Task: estimate the GAM result for Nb4GeSe8 (C2/m) (remark: doubtful: it includes the strain energy of another functional's geometry).
Answer: formation energy per atom -0.35 eV atom⁻¹

Task: estimate the DFT-r2SCAN result for ordered Mg0.25Cd0.25Zn0.5O (I-4m2).
Answer: formation energy per atom -1.75 eV atom⁻¹

Task: estimate the r²SCAN+SOC result for Hf4C3N (P4/mmm) (remark: doubtful: it includes the strain energy of another functional's geometry).
Answer: formation energy per atom -1.38 eV atom⁻¹

Q: What does DFT-r2SCAN give for InSbTe2 (R-3m)?
A: The formation energy per atom is -0.20 eV atom⁻¹.

Q: What does r²SCAN+D3(BJ) give for BiSb5SeTe8 (Cm)?
A: The formation energy per atom is -0.16 eV atom⁻¹.

Task: estimate the DFT-PBEsol result for IrPt3Si4 (Pm).
Answer: formation energy per atom -0.77 eV atom⁻¹

Task: estimate the DFT-r2SCAN result for InHf4C2As (P-6m2).
Answer: formation energy per atom -0.98 eV atom⁻¹

Q: What does MACE-MPA-0 (machine-learned potential) give for SnZrGeSiO8 (P1)?
A: The formation energy per atom is -2.35 eV atom⁻¹.

Task: estimate the DFT-PBEsol result for SRO (P6_3/mmc) (remark: doubtful).
Answer: formation energy per atom -1.88 eV atom⁻¹

Task: estimate the DFT-PBEsol result for Li2SnS2O (P1).
Answer: formation energy per atom -1.20 eV atom⁻¹

Task: estimate the DFT-PBEsol result for In2Ga2AlSb5 (I-4m2).
Answer: formation energy per atom -0.08 eV atom⁻¹

Task: estimate the DFT (LDA) result for InPd2Ti (P6_3/mmc) (remark: doubtful: it includes the strain energy of another functional's geometry).
Answer: formation energy per atom -0.53 eV atom⁻¹

Q: What does DFT-r2SCAN give for Sc5Sb4Te (I4/m)?
A: The formation energy per atom is -1.19 eV atom⁻¹.

Q: What does SCAN+rVV10 give for rhombohedral lanthanum gallate (R-3c)?
A: The formation energy per atom is -3.09 eV atom⁻¹.

Q: What does OFR2 give for Ta3Ti3Ge4 (Amm2) (remark: doubtful: it includes the strain energy of another functional's geometry)?
A: The formation energy per atom is -0.56 eV atom⁻¹.

Task: estimate the DFT-r2SCAN result for zinc gallium selenide (Fd-3m).
Answer: formation energy per atom -0.63 eV atom⁻¹

Task: estimate the r²SCAN+rVV10 result for potassium metathioborate (R-3c) (remark: doubtful: it includes the strain energy of another functional's geometry).
Answer: formation energy per atom -1.06 eV atom⁻¹

Q: What does rev-vdW-DF2 give for Zn2MoHf2 (Cmmm) (remark: doubtful: it includes the strain energy of another functional's geometry)?
A: The formation energy per atom is -0.12 eV atom⁻¹.

Task: estimate the optB88-vdW result for GaMnB (Cmmm) (remark: doubtful: it includes the strain energy of another functional's geometry).
Answer: formation energy per atom -0.26 eV atom⁻¹

Q: What does MACE-MPA-0 (machine-learned potential) give for BaAgCrTe3 (P21/m)?
A: The formation energy per atom is -0.68 eV atom⁻¹.

Q: What does DFT-PBEsol give for MgHf4TiNi6 (Imm2)?
A: The formation energy per atom is -0.41 eV atom⁻¹.

Q: What does DFT-r2SCAN give for CeNiSb2 (P4/nmm) (remark: doubtful: it includes the strain energy of another functional's geometry)?
A: The formation energy per atom is -0.77 eV atom⁻¹.

Task: estimate the DFT-HSE06 result for RhYMg (Pnma) (remark: doubtful: it includes the strain energy of another functional's geometry).
Answer: formation energy per atom -0.77 eV atom⁻¹

Q: What does r²SCAN+rVV10 give for Sc6Se5 (C2/m) (remark: doubtful: it includes the strain energy of another functional's geometry)?
A: The formation energy per atom is -1.64 eV atom⁻¹.

Task: estimate the DFT-r2SCAN result for Sc3Te2S2 (C2/m).
Answer: formation energy per atom -1.82 eV atom⁻¹

Q: What does MACE-MPA-0+D3(BJ) (machine-learned potential) give for Al2TaNbO8 (P2)?
A: The formation energy per atom is -3.04 eV atom⁻¹.

Q: What does DFT-PBEsol give for Cu2LiSi (Fm-3m)?
A: The formation energy per atom is -0.25 eV atom⁻¹.

Task: estimate the DFT-PBEsol result for In6Ir4Ba (I-42m).
Answer: formation energy per atom -0.19 eV atom⁻¹

Q: What does MS1 give for Nb2Mg3CaN6 (P1)?
A: The formation energy per atom is -1.09 eV atom⁻¹.

Task: estimate the DFT (LDA) result for ordered SrBa0.5Ca1.5NSb (Fmmm).
Answer: formation energy per atom -1.16 eV atom⁻¹

Task: estimate the DFT (LDA) result for Ti2Zr2Hf3N7 (C2/m) (remark: doubtful: it includes the strain energy of another functional's geometry).
Answer: formation energy per atom -2.15 eV atom⁻¹

Q: What does DFT (LDA) give for Al4PAsSb2 (P3m1) (remark: doubtful: it includes the strain energy of another functional's geometry)?
A: The formation energy per atom is -0.27 eV atom⁻¹.